First-principles data

When (1-ethyl-1,4-cyclohexadiene)(ethylbenzene)ruthenium adsorbed on a full inhibitor layer of trimethoxy(propyl)silane (bound by Si(nPr)(OMe)3 → SiC6H15O3* + ½ H2; 1.9 per nm²), less one molecule per cell, on Ru(0001) (clean surface) (supercell area of 1.57 nm²) is calculated with r2SCAN+rVV10, the shortest distance from the molecule's C to the surface's Ru is 2.19 Å, the Ru height of the precursor above the pristine layer's top heavy atom is -1.3 Å and the net molecular charge in the adsorbed state (Bader partitioning) is -0.44 e.